First-principles data

Calculations on the (10$\bar{1}$1) face of rhombohedral Ni$_{2}$AgSn$_{4}$ [R$\bar{3}$m] (10.9 Å thick film) with HSE12s yield a WF of 4.38 eV. Calculations on the (100) surface of Fe4Pt4Ni [I4/mmm] (16.1 Å film) with HSE06 hybrid DFT yield a WF of 4.48 eV. Calculations on a (101) slab of ScZrSe (approximately 10 Å thick, indexed in the ordered unit cell, with Ga on the outermost Sc sites) with GGA-PBEsol yield a WF of 4.09 eV. With r2SCAN meta-GGA, we obtain for the (101) face of tetragonal U$_{2}$SbN$_{2}$ [I4/mmm] (7.3 Å thick film) a WF of 2.58 eV. Experimentally, MoO2 (P21/c) has a work function of 5.9 eV (photoemission spectroscopy). Calculations on the (110) surface of rutile MoO2 [P42/mnm] (6.5 Å film) with HSE06 hybrid DFT yield a WF of 4.97 eV. With MS1, we obtain for a (010) slab of Zr$_{2}$O (≈8-Å-thick layer) a WF of 3.73 eV. With optB88-vdW, we obtain for the (010) face of orthorhombic TiNbNi [Ima2] (6.1 Å thick film) a WF of 3.28 eV. With GGA-PBEsol, we obtain for the (11$\bar{2}$0) face of rhombohedral Cr$_{2}$HfVN$_{4}$ [R3m] (6.0 Å thick film) a WF of 3.88 eV. Calculations on the (001) face of cubic CuTeSe [P2$_{1}$3] (9.4 Å thick film) with DFT-LDA yield a WF of 5.11 eV. Calculations on the (100) face of tetragonal MgLaSn [P4/nmm] (13.8 Å thick film) with r2SCAN meta-GGA yield a WF of 3.41 eV. With HSE06 hybrid DFT, we obtain for a (100) film of CaAu2Si2 (about 11 Å thick, with Ag for the outermost Au) a WF of 4.27 eV. Calculations on the (11$\bar{2}$0) face of rhombohedral CsRhSe$_{2}$ [R3m] (3.9 Å thick film) with MS-PBEl yield a WF of 2.73 eV. With HSE06 hybrid DFT, we obtain for a (101) slab of Ca$_{2}$ScPd$_{3}$ (approximately 10 Å thick, indexed in the ordered unit cell, with Li on the outermost Ca sites) a WF of 3.47 eV. With r2SCAN meta-GGA, we obtain for the (101) face of tetragonal TaRu$_{5}$Si$_{4}$ [P4/mmm] (5.7 Å thick film) a WF of 4.70 eV. With GGA-PBEsol, we obtain for the (010) face of triclinic La$_{8}$CuSn$_{2}$ [P$\bar{1}$] (19.3 Å thick film) a WF of 3.20 eV. With r2SCAN meta-GGA, we obtain for the MgLaAu4Zn2(10-10) surface [R-3m, no. 166] (3.9 Å thick film) a WF of 4.02 eV. With optB88-vdW, we obtain for the (010) face of monoclinic Sc$_{3}$AsTe$_{2}$ [C2/c] (18.0 Å thick film) a WF of 3.67 eV. With GGA-PBEsol, we obtain for the (100) face of monoclinic Cu$_{8}$Al$_{3}$ [C2/m] (8.0 Å thick film) a WF of 4.50 eV. Calculations on a (110) slab of Sc$_{3}$BC$_{3}$ (approximately 12 Å thick, indexed in the ordered unit cell, with Mg on the outermost Sc sites) with HSEsol+SOC yield a WF of 4.63 eV. Calculations on the (100) face of tetragonal BaRhPtIn$_{2}$ [P4/nmm] (9.3 Å thick film) with r2SCAN+SOC yield a WF of 3.54 eV. With WC, we obtain for the (101) face of tetragonal HfMoSi$_{4}$ [P4/mmm] (12.0 Å thick film) a WF of 4.82 eV. With HISS, we obtain for a two-dimensional crystal of monoclinic HfTiVSe$_{6}$ [Cm] (layer count 2) (remark: doubtful: this k-mesh is coarse for a metal) a WF of 6.47 eV. Calculations on the (100) surface of Co3AlSi5 [C2/c] (11.4 Å film) with r2SCAN+rVV10 yield a WF of 5.01 eV. With DFT-LDA, we obtain for a (100) slab of Ru$_{4}$Ir$_{4}$Co (approximately 8 Å thick, indexed in the ordered unit cell, with Rh on the outermost Ir sites) (remark: doubtful) a WF of 4.48 eV.